* a-HfO2 with an OH site density of 6.7 sites/nm², reaction [C6H5N]H* + Y(MeCp)3 → [C6H5N]Y(MeCp)2* + MeCpH (Y(MeCp)3 = tris(methylcyclopentadienyl)yttrium) at a full inhibitor layer of aniline (bound by aniline + OH* → C6H6N* + H2O; 4.2 per nm²), less one molecule per cell,, slab cell with a surface area of 1.19 nm²: ωB97M-V//r2SCAN+rVV10 (remark: not checked against measurements; an unconfirmed saddle; one patch of a glass that a learned potential made) energy of the transition state with respect to the separated reactants 1.31 eV, transition-state energy relative to the adsorbed state 2.47 eV